DFT results

| formula | symmetry | case | method | result |
|---|---|---|---|---|
| SrIrZn | P$\bar{6}$m2 | - | PET-OMat-S (machine-learned potential) | lowest optical phonon frequency at Γ (imaginary shown as negative) 95.61 cm^-1 |
| CuBS2 | I-42d | +1% uniaxial strain along [110] | r2SCAN | volume 14.1 Å³ per atom |
| CdSnTeO$_6$ | P312 | - | MS0 | enthalpy of formation -1.42 eV atom⁻¹ |
| ordered Cd$_{0.5}$Hg$_{0.5}$Se$_{0.75}$Te$_{0.25}$ | Pm | - | LDA | Voigt–Reuss–Hill shear modulus 14.16 GPa; aggregate Young's modulus Y (VRH) 38.99 GPa; Poisson's ratio ν$_H$ in the Hill approximation 0.377; v$_L$ (polycrystal) 3.193 km/s; transverse acoustic velocity v$_T$ in polycrystalline form 1.420 km/s; Debye temperature Θ$_D$ from the average sound velocity 154.8 K |